slab model of the monoclinic HfO₂ (101) surface (P21/c, free-standing, 8 cation layers), bare
functional: PBEsol in Quantum ESPRESSO on r²SCAN+rVV10 geometries
remark: not checked against measurements
surface energy (mean of both faces): 1.74 J m⁻²

a free-standing (110) film of 8 cation layers cut from monoclinic (P21/c) ZrO2, with 2 H2O taken up on each face per 39 Å² cell
functional: one-shot HSE06 on r²SCAN+rVV10 orbitals and geometries
remark: the same calculation in r2SCAN+rVV10 missed its lab check
surface energy (mean of both faces, relative to the crystal and free H2O at 0 K): 0.17 J m⁻²
ΔE per adsorbed H₂O with respect to the clean film (negative when adsorption is favored): -1.447 eV

slab model of the monoclinic Hf₀.₅Zr₀.₅O₂ (110) surface (P21/c, free-standing, 8 cation layers), Hf and Zr in alternate planes, with 3 × (O replaced by NH) on each face per 38 Å² cell
functional: HSE06 on r²SCAN+rVV10 geometries
remark: not checked against measurements
surface energy (mean of both faces, relative to the crystal and free NH3 and H2O at 0 K): 2.78 J m⁻²
relative energy ΔE with the bulk m-phase (P21/c) and isolated NH₃ and H₂O at 0 K as reference states: 828.9 meV per cation
total energy of the corresponding bulk phase relative to the bulk m-phase (P21/c): 0.1 meV per cation
ΔE_rxn of the bare slab with NH₃, evolving H₂O, per O exchanged for NH (negative if exothermic): 1.067 eV

free-standing brookite TiO₂(100) slab with 6 cation layers, indexed on a 9.2 × 5.4 × 5.1 Å cell, with 1 × (O replaced by 2 Cl) on each face per 28 Å² cell
functional: r²SCAN on r²SCAN+rVV10 geometries
remark: not checked against measurements
surface energy (mean of both faces, relative to the crystal and free HCl and H2O at 0 K): 0.79 J m⁻²
total-energy change per oxygen atom of the bare film replaced by 2 Cl, with uptake of HCl and release of H₂O (exothermic if negative): -0.629 eV
magnitude of the vacuum potential step across the slab: 0.00 eV

tetragonal tantalum trialuminide [No. 139], (001) surface, outer planes as cut: Al2/AlTa/Al2/AlTa at depths of 0.0/2.1/4.3/6.4 Å, axes: 3.8 × 3.8 × 8.6 Å
functional: RPBE//rev-vdW-DF2
remark: not checked against measurements
surface energy (at mid-range chemical potentials): 1.57 J m⁻²